| Compound | Case | Method | Remark | Electron barrier Φe at the interface with negative bound polarization charge [eV] | n-type Schottky barrier with polarisation pointing towards the interface [eV] | Φp (P pointing away from the interface) [eV] | Hole injection barrier at the electrode to which the polarization points [eV] |
|---|---|---|---|---|---|---|---|
| a shorted capacitor of polar (Pca21) ZrO2 (001) between Ir(111) electrodes | 8 cation planes thick, fcc Ir strained to fit the film, abrupt single-domain model, polarization counted from cubic fluorite | PBEsol on r2SCAN+rVV10 geometries | the same calculation in HSE06 missed its lab check; the electrode is strained by up to 6.2% | 2.26 | 1.99 | 1.60 | 1.87 |
| orthorhombic (Pca2_1) Hf0.5Zr0.5O2(001) ferroelectric capacitor with W(110) electrodes at zero bias | 8 cation planes thick, ordered alloy, bcc W strained to fit the film, abrupt single-domain model, polarization counted from cubic fluorite, with 1/2 N added for each outermost cation at its top interface, polarized toward the top interface | RPBE on r2SCAN+rVV10 geometries | the same calculation in HSE06 missed its lab check | 1.42 | 1.65 | 2.74 | 2.51 |
| ferroelectric orthorhombic (Pca2_1) ZrO2(111) sandwiched between short-circuited Rh(111) electrodes | 6 cation planes thick, fcc Rh strained to fit the film, abrupt single-domain model, polarization counted from cubic fluorite | r2SCAN+rVV10 | the same calculation in HSE06 missed its lab check | 1.89 | 2.01 | 2.49 | 2.37 |
| short-circuited Al/BaTiO3/Al heterostructure (tetragonal P4mm film, all layers (001)-oriented) | 16 cation planes thick, ending in TiO2 below and BaO above, fcc Al strained to fit the film, abrupt single-domain model, polarized away from the top interface | LDA on r2SCAN+rVV10 geometries | the same calculation in HSE06 missed its lab check; an electrode reconstructed; carriers spilled into the film in r2SCAN+rVV10, so barriers and fields reflect a pinned band edge, not the interface | -0.45 | -0.15 | 2.21 | 1.91 |
| shorted parallel-plate capacitor made of (0001)-oriented WZ Al0.67Sc0.33N and (111)-oriented, titanium-terminated TiN electrodes | 16 cation planes thick, ordered alloy with zigzag chains of the rarer cation, rock-salt TiN strained to fit the film, abrupt single-domain model | TASK on r2SCAN+rVV10 geometries | the same calculation in HSE06 missed its lab check; the electrode is strained by up to 5.6% | 0.88 | 2.10 | 3.11 | 1.89 |
| orthorhombic (Pca2_1) Hf0.5Zr0.5O2(001) ferroelectric capacitor with Mo(110) electrodes at zero bias | 8 cation planes thick, ordered alloy, bcc Mo strained to fit the film, abrupt single-domain model, polarization counted from cubic fluorite, with Ti in place of all the outermost cations at its top interface, polarized away from the top interface | RPBE on r2SCAN+rVV10 geometries | the same calculation in HSE06 missed its lab check | 1.15 | 1.34 | 3.01 | 2.82 |
| shorted SrRuO3(001)/KNbO3(001)/SrRuO3(001) MFM stack (tetragonal P4mm ferroelectric, RuO2 electrode termination) | 17 cation planes thick, ending in KO, cubic perovskite SrRuO3 strained to fit the film, abrupt single-domain model | r2SCAN+rVV10 | the same calculation in HSE06 missed its lab check; sensitive to spin | 1.20 | 0.34 | 0.77 | 1.64 |
| orthorhombic (Pca2_1) Hf0.5Zr0.5O2(001) ferroelectric capacitor with Ag(111) electrodes at zero bias | 8 cation planes thick, ordered alloy, fcc Ag strained to fit the film, abrupt single-domain model, polarization counted from cubic fluorite | TASK on r2SCAN+rVV10 geometries | the same calculation in HSE06 missed its lab check | 2.12 | 2.39 | 3.23 | 2.95 |
| shorted parallel-plate capacitor made of (0001)-oriented WZ AlN and (001)-oriented, cobalt-terminated CoAl electrodes | 8 cation planes thick, CsCl-type CoAl strained to fit the film, abrupt single-domain model | RPBE on r2SCAN+rVV10 geometries | the same calculation in HSE06 missed its lab check | 2.70 | 2.17 | 1.62 | 2.15 |
| orthorhombic (Pca2_1) HfO2(001) ferroelectric capacitor with Ru(0001) electrodes at zero bias | 8 cation planes thick, hcp Ru strained to fit the film, abrupt single-domain model, polarization counted from cubic fluorite | PBEsol with a finer k-mesh on r2SCAN+rVV10 geometries | the same calculation in HSE06 missed its lab check; the electrode is strained by up to 6.4% | 2.18 | 2.38 | 2.23 | 2.03 |
| orthorhombic (Pca2_1) HfO2(001) ferroelectric capacitor with Ir(111) electrodes at zero bias | 8 cation planes thick, fcc Ir strained to fit the film, abrupt single-domain model, polarization counted from cubic fluorite | RPBE on r2SCAN+rVV10 geometries | the same calculation in HSE06 missed its lab check; the electrode is strained by up to 6.4% | 2.66 | 2.72 | 1.91 | 1.85 |
| a shorted capacitor of wurtzite AlN (0001) between TiN(110) electrodes | 8 cation planes thick, rock-salt TiN strained to fit the film, abrupt single-domain model | LDA on r2SCAN+rVV10 geometries | the same calculation in HSE06 missed its lab check; the electrode is strained by up to 6.0% | 3.16 | 1.76 | 1.11 | 2.52 |
| shorted metal-ferroelectric-metal structure of Pca2_1 Hf0.5Zr0.5O2(001) with Ti-terminated TiN(111) as top and bottom electrodes | 8 cation planes thick, ordered alloy, rock-salt TiN strained to fit the film, abrupt single-domain model, polarization counted from cubic fluorite, with 1/6 O added for each outermost cation at its top interface, polarized away from the top interface | spin-polarized r2SCAN+rVV10 on geometries relaxed without spin | the same calculation in HSE06 missed its lab check; the film became distorted at an interface | 0.75 | 0.53 | 3.83 | 4.06 |
| wurtzite Al0.67Sc0.33N(0001) capacitor with N-terminated WN(0001) electrodes under short-circuit boundary conditions | 8 cation planes thick, ordered alloy with zigzag chains of the rarer cation, NiAs-type WN strained to fit the film, abrupt single-domain model | PBEsol on r2SCAN+rVV10 geometries | the same calculation in HSE06 missed its lab check; an electrode reconstructed; a band edge is near the Fermi level in r2SCAN+rVV10, so carriers may spill into the film | 2.25 | 2.61 | 0.60 | 0.24 |
| shorted MIM structure with rhodium-terminated RhAl(001) plates and a (001)-oriented P4mm BaTiO3 insulator | 17 cation planes thick, ending in BaO, CsCl-type RhAl strained to fit the film, abrupt single-domain model | TASK on r2SCAN+rVV10 geometries | the same calculation in HSE06 missed its lab check; the electrode is strained by up to 5.7% | 0.56 | 0.50 | 2.07 | 2.13 |
| wurtzite GaN(0001) capacitor with short-circuited W(110) electrodes | 8 cation planes thick, bcc W strained to fit the film, single domain | PBEsol on r2SCAN+rVV10 geometries | the same calculation in HSE06 missed its lab check; an interface reacted; a band edge is near the Fermi level in r2SCAN+rVV10, so carriers may spill into the film; in GaN, electron barriers came out too high and hole barriers too low | 0.07 | 1.05 | 1.82 | 0.85 |
| shorted SrNbO3(001)/PbTiO3(001)/SrNbO3(001) MFM stack (tetragonal P4mm ferroelectric, SrO electrode termination) | 17 cation planes thick, ending in TiO2, cubic perovskite SrNbO3 strained to fit the film, abrupt single-domain model | PBEsol with a finer k-mesh on r2SCAN+rVV10 geometries | the same calculation in HSE06 missed its lab check; sensitive to the k-mesh; carriers spilled into the film in r2SCAN+rVV10, so barriers and fields reflect a pinned band edge, not the interface | 0.10 | -0.69 | 1.46 | 2.25 |
| orthorhombic (Pca2_1) Hf0.5Zr0.5O2(111) ferroelectric capacitor with Ru(0001) electrodes at zero bias | 6 cation planes thick, ordered alloy, at +2% biaxial strain, hcp Ru strained to fit the film, abrupt single-domain model, polarization counted from cubic fluorite | TASK on r2SCAN+rVV10 geometries | the same calculation in HSE06 missed its lab check | 2.23 | 2.42 | 3.03 | 2.84 |
| a shorted capacitor of wurtzite Al0.67Sc0.33N (0001) between Al(111) electrodes | 8 cation planes thick, ordered alloy with zigzag chains of the rarer cation, fcc Al strained to fit the film, abrupt single-domain model, with 1 N added for each outermost cation at its top interface, polarized away from the top interface | r2SCAN+rVV10 | the same calculation in HSE06 missed its lab check; an electrode reconstructed | 1.52 | 1.02 | 1.62 | 2.12 |
| short-circuited V/BaTiO3/V heterostructure (tetragonal P4mm film, all layers (001)-oriented) | 16 cation planes thick, ending in TiO2 below and BaO above, bcc V strained to fit the film, abrupt single-domain model, polarized away from the top interface | HSE06 band edges on the r2SCAN+rVV10 line-up | this method missed its lab check; the electrode is strained by up to 5.9%; carriers spilled into the film in r2SCAN+rVV10, so barriers and fields reflect a pinned band edge, not the interface | 0.00 | 0.35 | 3.33 | 2.98 |
| wurtzite AlN(0001) capacitor with short-circuited Au(111) electrodes | 8 cation planes thick, fcc Au strained to fit the film, abrupt single-domain model | HSE06 band edges on the r2SCAN+rVV10 line-up | this method missed its lab check; the electrode is strained by up to 6.6% | 4.19 | 3.09 | 1.45 | 2.55 |
| wurtzite AlN(0001) capacitor with short-circuited Mo(110) electrodes | 10 cation planes thick, bcc Mo strained to fit the film, abrupt single-domain model | HSE06 band edges on the r2SCAN+rVV10 line-up | this method missed its lab check | 2.37 | 3.02 | 3.31 | 2.67 |
| short-circuited SrIrO3(001)/wurtzite AlN(0001)/SrIrO3(001) capacitor with SrO-terminated electrodes | 8 cation planes thick, cubic perovskite SrIrO3 strained to fit the film, abrupt single-domain model | PBEsol on r2SCAN+rVV10 geometries | the same calculation in HSE06 missed its lab check; an electrode reconstructed; carriers spilled into the film in r2SCAN+rVV10, so barriers and fields reflect a pinned band edge, not the interface | 4.34 | 1.59 | -0.22 | 2.53 |
| shorted metal-insulator-metal capacitor with MoSi2(110) electrodes and a wurtzite GaN(0001) dielectric | 8 cation planes thick, tetragonal MoSi2 strained to fit the film, single domain | HSE06 band edges on the r2SCAN+rVV10 line-up | this method missed its lab check; the electrode is strained by up to 5.8%; an electrode reconstructed; an interface reacted; in GaN, electron barriers came out too high and hole barriers too low | 1.10 | 1.75 | 2.14 | 1.49 |